Calculated properties

We ran LDA on a sheet of WSSe (two monolayers stacked with a 180° twist, sulfur over hollow sites) and found that its computed E_gap is 1.0 eV.
We ran rev-vdW-DF2 on a sheet of WTe₂ and found that its formation energy is 0.1 eV per atom.
When a sheet of Cd₂AsI (bilayer, 0° twist, I atop As) is calculated with PBE+D3(BJ), the a-axis length is 4.499 angstrom, the mean distance to the closest neighbouring atom is 2.690 angstrom, the vertical distance between the top and bottom atoms is 12.02 angstrom and the centre-to-centre interlayer spacing is 7.887 angstrom.
We ran PBE on CrMoN2 (P-3m1) (remark: doubtful) and found that its volume is 9 Å³ per atom.